Crystal & Symmetry & Functional & Result \\
\hline
MnNi7Bi2As2 & I4/mmm & r2SCAN & average partial charge on manganese by Bader partitioning 0.70 e; average partial charge on nickel by Bader partitioning -0.13 e; average partial charge on bismuth by Bader partitioning 0.26 e; average partial charge on arsenic by Bader partitioning -0.16 e \\
HoGa$_{2}$ & No. 191 & r2SCAN & average partial charge on holmium by Bader partitioning 1.55 e; average partial charge on gallium by Bader partitioning -0.78 e \\
BaHfSi3O9 & P-6c2 & r2SCAN & average partial charge on barium by Bader partitioning 1.71 e; average partial charge on hafnium by Bader partitioning 2.81 e; average partial charge on silicon by Bader partitioning 3.33 e; average partial charge on oxygen by Bader partitioning -1.61 e \\
RbZnAuSe$_{2}$ & No. 67 & r²SCAN+rVV10 & average partial charge on rubidium by Bader partitioning 0.83 e; average partial charge on zinc by Bader partitioning 0.79 e; average partial charge on gold by Bader partitioning -0.08 e; average partial charge on selenium by Bader partitioning -0.77 e \\
Sc$_{2}$NbCo$_{2}$ & No. 71 & r2SCAN & average partial charge on scandium by Bader partitioning 1.49 e; average partial charge on niobium by Bader partitioning -0.03 e; average partial charge on cobalt by Bader partitioning -1.47 e \\
WNiPd$_{4}$ & No. 15 & r2SCAN & average partial charge on tungsten by Bader partitioning 1.08 e; average partial charge on nickel by Bader partitioning 0.14 e; average partial charge on palladium by Bader partitioning -0.31 e \\
Mg3NbPd12 & P4/mmm & r2SCAN & average partial charge on magnesium by Bader partitioning 1.61 e; average partial charge on niobium by Bader partitioning 1.55 e; average partial charge on palladium by Bader partitioning -0.53 e \\
C8H8I2 & P21/c & r²SCAN+rVV10 & average partial charge on carbon by Bader partitioning -0.06 e; average partial charge on hydrogen by Bader partitioning 0.07 e; average partial charge on iodine by Bader partitioning -0.03 e \\
Nb$_{14}$MoSn & No. 123 & r2SCAN & average partial charge on niobium by Bader partitioning 0.11 e; average partial charge on molybdenum by Bader partitioning -0.64 e; average partial charge on tin by Bader partitioning -0.96 e \\
La4Ag3Ga2 & P-3m1 & r2SCAN & average partial charge on lanthanum by Bader partitioning 1.22 e; average partial charge on silver by Bader partitioning -0.83 e; average partial charge on gallium by Bader partitioning -1.21 e \\
Sr2SnMoO6 & P21/c & r2SCAN & average partial charge on strontium by Bader partitioning 1.62 e; average partial charge on tin by Bader partitioning 2.56 e; average partial charge on molybdenum by Bader partitioning 2.29 e; average partial charge on oxygen by Bader partitioning -1.35 e \\
Ta$_{2}$Nb$_{3}$Ru$_{3}$ & No. 160 & r2SCAN & average partial charge on tantalum by Bader partitioning 0.90 e; average partial charge on niobium by Bader partitioning 0.67 e; average partial charge on ruthenium by Bader partitioning -1.28 e \\